First-principles data

Task: estimate the DFT (r2SCAN) result for the recoil ejection of Cl from the surface of clean Si(100)-p(2×2) buckled-dimer surface after addition of 13.5 Cl atoms per nm² (chlorine at the very top of the slab, attached through 1 Cl–Si bond, recoiling perpendicularly outward, 0 K, 1.18 nm² cell).
Answer: initial length of the Cl–Si bond to the surface 2.04 Å and Bader partial charge on the recoil chlorine atom before it is kicked -0.72 e